First-principles data

r2SCAN gives monoclinic AgBS2 (P21, No. 4) an rms vibrational amplitude of S in the a direction at 298 K of 0.159 Å, an rms displacement u_rms of S along [010] at T = 298 K of 0.144 Å and a root mean square atomic displacement (S, ∥ c, 298 K) of 0.107 Å.